First-principles data

Calculations on an O atom (bonded to 2 In and 1 Ga; 2.77 Å from the defect) at an O vacancy (charge +2; the missing O was bonded to 2 In and 1 Ga; nearest metals In at 2.3 Å, In at 2.5 Å, Ga at 3.0 Å, In at 3.2 Å and Ga at 3.4 Å) in InGaZnO$_4$ with an amorphous structure with DFT-r2SCAN (remark: not checked against measurements; a learned potential made the glass; without the cell's charged background, about 0.2 eV higher per unit of positive charge; with the core hole its sign may differ) yield an initial-state contribution to the O 1s binding energy shift from the average over O atoms in the defect-free film of -0.34 eV and an initial-state contribution to the O 1s binding energy shift, referenced to the same atom with no defect present of 0.05 eV.